crystal	space group	case	functional	remark	result
Li₂TlAsS₄	I-42m, No. 121	(100) surface, 13.2 Å thick	TM	-	electron affinity 4.2 eV
InGa₂P₃	Pm, No. 6	substitutional Te impurity at the P site (Te_P) (site 6 of 6), 1 out of 12	r²SCAN	doubtful	substitution energy E_sub 1.4 eV
CaTi₂O₄	Cmcm, No. 63	substitutional Gd impurity at the Ti site (Gd_Ti), 1 out of 12	r²SCAN	-	average DOS within approximately ±0.4 eV of the Fermi level 0.341 states/eV per atom; spin polarization P close to the Fermi level 16.68 %; net spin magnetization integrated over the cell 8.518 μB; max. atomic spin moment m_s 6.728 μB
V₄Rh₅	-	(100) thin film, around 8 Å thick, {110} surface in the parent cubic setting, substitutional Co on the outermost Rh sites	PBEsol	-	E_vac − E_F 4.3 eV
spinel Mg₂VO₄	-	substitutional Ag impurity at the vanadium site (Ag_V), 1 out of 4	PBEsol	-	average DOS within approximately ±0.4 eV of the Fermi level 0.367 states/eV per atom; max. atomic spin moment m_s 0.256 μB
Y₃CuAl₅	P-62m, No. 189	(10-10) surface, 18.1 Å thick	r2SCAN+D3(BJ)-ATM	-	E_vac − E_F 3.3 eV
Ba₈AgAs₅	I-4, No. 82	substitutional Ge impurity at the As site (Ge_As) (site 1 of 2), dopant: Ge, 5%	HSE06	-	computed energy gap between occupied and unoccupied states 0.764 eV; net spin magnetization integrated over the cell 1 μB
V4AuC3	P63/mmc	Ga substituting for Au, 25% Ga	HSE06	-	average DOS within approximately ±0.4 eV of the Fermi level 0.352 states/eV per atom
Pb4SSeTe2	P2/m	neutral Se-on-S antisite, 32-atom cell, from the pure elements	HSE06	doubtful: it includes the strain energy of another functional's geometry	formation energy -0.2 eV
Zr3S	Cmcm	-	PET-MAD-S 1.6 (machine-learned potential)	-	volume 20 Å³/atom
Mg₃Ag₂Al₇	R-3m, No. 166	-	optB88-vdW	-	average DOS within approximately ±0.4 eV of the Fermi level 0.341 states/eV per atom
BaMgIn₂Ga₂	P-3m1, No. 164	-	optB86b-vdW	doubtful: it includes the strain energy of another functional's geometry	energy relative to the composition-weighted average of BaMgGa₄ and BaMgIn₄ in their P6/mmm forms 21.59 meV per atom